First-principles data

| crystal | symmetry | functional | electronic permittivity in HSE06 |
|---|---|---|---|
| orthorhombic KBF4 | - | HSE06, on the structure from r²SCAN+rVV10 | 1.82 |
| Be2B3P7O24 | C222 | HSE06, on the structure from r²SCAN+rVV10 | 2.12 |
| GaBi8B23S48 | P1 | HSE06, on the structure from r²SCAN+rVV10 | 5.17 |
| Y2CO | R-3m | HSE06, on the structure from r²SCAN | 11.44 |
| KBiC2O6 | R-3 | HSE06, on the structure from r²SCAN | 2.95 |
| wurtz-kesterite ZnCu2SiSe4 | - | HSE06, on the structure from r²SCAN+rVV10 | 7.06 |
| ZnBeSe4C4N4 | P21 | HSE06, on the structure from r²SCAN | 2.99 |
| marcasite-type RuP2 | - | HSE06, on the structure from r²SCAN | 15.09 |
| KPt5(CN)11 | C2 | HSE06, on the structure from r²SCAN | 3.15 |
| TlLuS2O8 | R-3 | HSE06, on the structure from r²SCAN+rVV10 | 2.81 |
| trigonal ZrLi2F6 | - | HSE06, on the structure from r²SCAN | 2.20 |
| Au3CuS2 | R-3m | HSE06, on the structure from r²SCAN+rVV10 | 6.18 |
| BiZn2O6P | Pnma | HSE06, on the structure from r²SCAN | 3.61 |
| MgS2C2N2 | Pm | HSE06, on the structure from r²SCAN | 3.29 |
| cubic K2SiF6 | Fm-3m | HSE06, on the structure from r²SCAN+rVV10 | 1.87 |
| NaCdS3C3N3 | P63/m | HSE06, on the structure from r²SCAN | 2.52 |